amorphous Si3N4 with 4.3 NH2 and 4.3 NH per 100 Å² of surface, reaction Ru(dmbd)(CO)3 → Ru(dmbd)(CO)2* + CO (Ru(dmbd)(CO)3 = tricarbonyl(2,3-dimethylbutadiene)ruthenium) at a full inhibitor layer of acetylacetone (enol) (bound by Hacac + NH2* → C5H7O2* + NH3; 3.4 per nm²), less one molecule per cell,, 1.16 nm² periodic slab model by rev-vdW-DF2//r²SCAN+rVV10 (remark: not checked against measurements; a spectator ligand has slipped on or left its metal; its edge-sharing tetrahedra may be unusually reactive; one patch of a glass that a learned potential made; the slab has a lower form) -> ΔE_rxn (separated reactants → separated products) 2.30 eV